protonolysis reaction Ta(CH3)3Cl2(g) + HBr(g) → Ta(CH3)2BrCl2(g) + CH4(g) by transition-state theory with Eckart tunneling on PBE0-D3(BJ)//ωB97X-D3(BJ) (remark: the same calculation in ωB97M-V missed its lab check on rates) -> log10 rate constant (cm3 molecule-1 s-1, 100 °C, high-P limit) -16.7, log10 rate constant (cm3 molecule-1 s-1, 200 °C, high-P limit) -16.0, log10 rate constant (cm3 molecule-1 s-1, 300 °C, high-P limit) -15.5, log10 rate constant (cm3 molecule-1 s-1, 400 °C, high-P limit) -15.1
freestanding (001)-oriented Hf0.5Zr0.5O2 thin film 6 cation layers thick, cut from the ferroelectric orthorhombic Pca2_1 phase, polar axis c, Hf and Zr in alternate planes, with 1 H2O taken up on each face per 26 Å² cell, faces named by its polarization as cut by HSE06 on r2SCAN+rVV10 geometries (remark: not checked against measurements; the film left that phase as it relaxed, and what it became depends on the search; sensitive to the arrangement of H; the k-mesh can miss a band edge) -> depth of the conduction band minimum below the vacuum level of the positive polar face 1.81 eV, P− surface electron affinity 2.23 eV
the aqueous cleavage of the Si-As bond of SiH2(OH)-AsH2 (a cluster model of arsenic-doped silicon) by NH2O⁻, 3 further explicit waters, etchant at 1 mol/L, associative path by DLPNO-CCSD(T)/CBS//B3LYP-D4 plus ωB97M-V/SMD solvation (remark: this method missed its lab check; in ωB97M-V/SMD it lies below a neighboring minimum, so is no barrier from that side) -> Gibbs free energy of TS2 (Si–As bond cleavage) relative to the separated reactants at 25 °C -13.1 kJ/mol
isolated Ta adatom at the B-type step (triangular microfacet) on Ru(0001) by transition-state theory on r2SCAN+rVV10 with PBEsol's prefactor (remark: this method missed its lab check on barriers; the program warned about an electronic state; the slab's magnetism may be an artefact) -> on-terrace surface-diffusion hopping rate per path at 25 °C 2400 s⁻¹, on-terrace surface-diffusion hopping rate per path at 100 °C 150000 s⁻¹, on-terrace surface-diffusion hopping rate per path at 250 °C 1.7e+07 s⁻¹, on-terrace surface-diffusion hopping rate per path at 400 °C 2.3e+08 s⁻¹